Computed values

Within r2SCAN+rVV10, C12H17NO2S4 (P-1) is found to have a N 2p orbital occupancy per atom of 3.9, an occupied N 2p band center relative to the valence band maximum of -3.22 eV, a S 3p orbital occupancy per atom of 3.1 and an occupied S 3p band center relative to the valence band maximum of -3.74 eV. Within r²SCAN, gallium vanadate (GaVO4) (Pnc2, #30) is found to have an O 2p orbital occupancy per atom of 4.8 and an occupied O 2p band center relative to the valence band maximum of -2.63 eV. Within r2SCAN+rVV10, germanium selenide (GeSe) (I4/m, #87) is found to have a Ge 4s orbital occupancy per atom of 1.8, an occupied Ge 4s band center relative to the valence band maximum of -6.86 eV, a Ge 4p orbital occupancy per atom of 2.0, a Se 4p orbital occupancy per atom of 4.3 and an occupied Se 4p band center relative to the valence band maximum of -2.90 eV. Within r2SCAN+rVV10, Ca3BiTe (Cmce, #64) is found to have a Te 5p orbital occupancy per atom of 5.4 and an occupied Te 5p band center relative to the valence band maximum of -3.86 eV. VWIr6 (P-6m2, #187) was studied in r²SCAN, where its V 3d orbital occupancy per atom equals 3.8, its occupied V 3d band centre relative to EF equals -2.65 eV, its W 5d orbital occupancy per atom equals 4.8, its occupied W 5d band centre relative to EF equals -4.07 eV, its Ir 5d orbital occupancy per atom equals 7.8 and its occupied Ir 5d band centre relative to EF equals -4.07 eV. Within r²SCAN, Cs4Rb2Zn2O5 (C2/m) is found to have an O 2p orbital occupancy per atom of 5.4 and an occupied O 2p band center relative to the valence band maximum of -1.18 eV. NdCo3Ga2 (P6/mmm) was studied in r²SCAN, where its Ga 4p orbital occupancy per atom equals 2.4 and its occupied Ga 4p band centre relative to EF equals -3.47 eV. Within r²SCAN, ScMgZr6 (Amm2) is found to have a Sc 3d orbital occupancy per atom of 1.8, an occupied Sc 3d band centre relative to EF of -1.03 eV, a Zr 4d orbital occupancy per atom of 3.2 and an occupied Zr 4d band centre relative to EF of -1.23 eV. YSc2RhIn3Ge2 (Amm2, #38) was studied in r²SCAN, where its Y 4d orbital occupancy per atom equals 2.2, its occupied Y 4d band centre relative to EF equals -2.78 eV, its Sc 3d orbital occupancy per atom equals 1.8, its occupied Sc 3d band centre relative to EF equals -2.10 eV, its Rh 4d orbital occupancy per atom equals 8.4 and its occupied Rh 4d band centre relative to EF equals -2.85 eV. PrNi2In (Pmma, #51) was studied in r²SCAN, where its In 5p orbital occupancy per atom equals 2.2 and its occupied In 5p band centre relative to EF equals -2.45 eV. Y2Pt4Ga3Ge (P-4m2, #115) was studied in r²SCAN, where its Ga 4p orbital occupancy per atom equals 2.3, its occupied Ga 4p band centre relative to EF equals -3.71 eV, its Ge 4s orbital occupancy per atom equals 1.3, its occupied Ge 4s band centre relative to EF equals -9.45 eV, its Ge 4p orbital occupancy per atom equals 2.9 and its occupied Ge 4p band centre relative to EF equals -4.07 eV. La2AuIn (P4/mmm, #123) was studied in r²SCAN, where its La 5d orbital occupancy per atom equals 2.2, its occupied La 5d band centre relative to EF equals -2.08 eV, its La 4f orbital occupancy per atom equals 0.2, its occupied La 4f band centre relative to EF equals -1.55 eV, its Au 5d orbital occupancy per atom equals 9.6 and its occupied Au 5d band centre relative to EF equals -4.87 eV. Within r²SCAN, LiAgNp2O2Te2 (P-4m2, #115) is found to have an O 2p orbital occupancy per atom of 4.7, an occupied O 2p band center relative to the valence band maximum of -4.88 eV, a Te 5s orbital occupancy per atom of 1.7, an occupied Te 5s band center relative to the valence band maximum of -11.66 eV, a Te 5p orbital occupancy per atom of 4.8 and an occupied Te 5p band center relative to the valence band maximum of -3.07 eV. Within r²SCAN, Sr6Au5 (Immm, #71) is found to have an Au 5d orbital occupancy per atom of 9.9 and an occupied Au 5d band centre relative to EF of -4.68 eV. Y2In5Ge (Pmmm, #47) was studied in r²SCAN, where its Ge 4s orbital occupancy per atom equals 1.5, its occupied Ge 4s band centre relative to EF equals -8.10 eV, its Ge 4p orbital occupancy per atom equals 2.6 and its occupied Ge 4p band centre relative to EF equals -2.86 eV. Within r2SCAN+rVV10, Ba4Bi2S (C2/m, #12) is found to have a S 3p orbital occupancy per atom of 5.5 and an occupied S 3p band center relative to the valence band maximum of -3.09 eV. Fe(TeO3)F (P21/c) was studied in r2SCAN+U, where its O 2p orbital occupancy per atom equals 5.1, its occupied O 2p band center relative to the valence band maximum equals -2.61 eV, its F 2p orbital occupancy per atom equals 5.7 and its occupied F 2p band center relative to the valence band maximum equals -3.67 eV. Within r²SCAN, La2Rh12Si7 (P-6) is found to have a La 5d orbital occupancy per atom of 2.2, an occupied La 5d band centre relative to EF of -3.00 eV, a La 4f orbital occupancy per atom of 0.2, an occupied La 4f band centre relative to EF of -2.08 eV, a Rh 4d orbital occupancy per atom of 8.4 and an occupied Rh 4d band centre relative to EF of -2.88 eV. LaYRhGe (Amm2, #38) was studied in r²SCAN, where its Rh 4d orbital occupancy per atom equals 8.3, its occupied Rh 4d band centre relative to EF equals -2.67 eV, its Ge 4s orbital occupancy per atom equals 1.3, its occupied Ge 4s band centre relative to EF equals -8.68 eV, its Ge 4p orbital occupancy per atom equals 3.1 and its occupied Ge 4p band centre relative to EF equals -2.45 eV. LiUBr2Cl4 (C2, #5) was studied in r2SCAN+rVV10, where its U 6d orbital occupancy per atom equals 2.5, its U 5f orbital occupancy per atom equals 2.7, its occupied U 5f band center relative to the valence band maximum equals -1.10 eV, its Br 4p orbital occupancy per atom equals 5.2, its occupied Br 4p band center relative to the valence band maximum equals -1.60 eV and its Cl 3p orbital occupancy per atom equals 5.3. UNpSbN2 (I4mm, #107) was studied in r²SCAN, where its Np 5f orbital occupancy per atom equals 3.9, its occupied Np 5f band centre relative to EF equals -1.27 eV, its Sb 5s orbital occupancy per atom equals 1.5, its occupied Sb 5s band centre relative to EF equals -9.12 eV, its Sb 5p orbital occupancy per atom equals 3.4 and its occupied Sb 5p band centre relative to EF equals -2.11 eV. BaPtIn (P213, #198) was studied in r²SCAN, where its Ba 5p orbital occupancy per atom equals 6.0, its occupied Ba 5p band centre relative to EF equals -13.96 eV, its Pt 5d orbital occupancy per atom equals 9.3, its occupied Pt 5d band centre relative to EF equals -2.94 eV, its In 5s orbital occupancy per atom equals 1.5 and its occupied In 5s band centre relative to EF equals -5.44 eV. Within r²SCAN, MgPd15Sb4 (P4/mmm, #123) is found to have a Pd 4d orbital occupancy per atom of 9.4, an occupied Pd 4d band centre relative to EF of -3.04 eV, a Sb 5s orbital occupancy per atom of 1.6, an occupied Sb 5s band centre relative to EF of -10.09 eV, a Sb 5p orbital occupancy per atom of 3.0 and an occupied Sb 5p band centre relative to EF of -5.08 eV. Within r²SCAN, CaSc2Ga6 (P6/mmm, #191) is found to have a Sc 3d orbital occupancy per atom of 1.9, an occupied Sc 3d band centre relative to EF of -1.77 eV, a Ga 4s orbital occupancy per atom of 1.0, an occupied Ga 4s band centre relative to EF of -7.33 eV, a Ga 4p orbital occupancy per atom of 2.4 and an occupied Ga 4p band centre relative to EF of -3.33 eV. Ni5Cu3Zn3 (P1, #1) was studied in r²SCAN, where its Ni 3d orbital occupancy per atom equals 9.0, its occupied Ni 3d band centre relative to EF equals -1.63 eV, its Cu 3d orbital occupancy per atom equals 9.8, its occupied Cu 3d band centre relative to EF equals -3.21 eV, its Zn 3d orbital occupancy per atom equals 10 and its occupied Zn 3d band centre relative to EF equals -7.57 eV. HfRhPdIn (F-43m, #216) was studied in r²SCAN, where its In 5s orbital occupancy per atom equals 1.1, its occupied In 5s band centre relative to EF equals -6.74 eV, its In 5p orbital occupancy per atom equals 2.4 and its occupied In 5p band centre relative to EF equals -3.43 eV. Within r2SCAN+rVV10, Cs3CrSe4 (Aem2) is found to have a Cs 5p orbital occupancy per atom of 6.0, an occupied Cs 5p band centre relative to EF of -8.66 eV, a Cr 3d orbital occupancy per atom of 4.9, an occupied Cr 3d band centre relative to EF of -2.63 eV, a Se 4p orbital occupancy per atom of 4.8 and an occupied Se 4p band centre relative to EF of -2.02 eV. Nb2FePd9 (P4/mmm, #123) was studied in r²SCAN, where its Nb 4d orbital occupancy per atom equals 4.0, its occupied Nb 4d band centre relative to EF equals -3.67 eV, its Fe 3d orbital occupancy per atom equals 6.4, its occupied Fe 3d band centre relative to EF equals -3.71 eV, its Pd 4d orbital occupancy per atom equals 9.2 and its occupied Pd 4d band centre relative to EF equals -3.74 eV. PaCo2Ir (P4/mmm) was studied in r²SCAN, where its Ir 5d orbital occupancy per atom equals 7.8 and its occupied Ir 5d band centre relative to EF equals -3.24 eV. strontium sulfate (SrSO4) (Pnma, #62) was studied in r²SCAN, where its S 3p orbital occupancy per atom equals 1.2, its occupied S 3p band center relative to the valence band maximum equals -5.91 eV, its O 2p orbital occupancy per atom equals 4.9 and its occupied O 2p band center relative to the valence band maximum equals -2.62 eV. Ca3HfTa3N8 (R-3m) was studied in r²SCAN, where its Hf 5d orbital occupancy per atom equals 2.1, its occupied Hf 5d band centre relative to EF equals -4.63 eV, its Ta 5d orbital occupancy per atom equals 2.7, its occupied Ta 5d band centre relative to EF equals -4.99 eV, its N 2p orbital occupancy per atom equals 4.3 and its occupied N 2p band centre relative to EF equals -4.14 eV. La12Fe6Ge (Im-3) was studied in r²SCAN, where its Ge 4s orbital occupancy per atom equals 1.5, its occupied Ge 4s band centre relative to EF equals -7.94 eV, its Ge 4p orbital occupancy per atom equals 3.0 and its occupied Ge 4p band centre relative to EF equals -1.77 eV.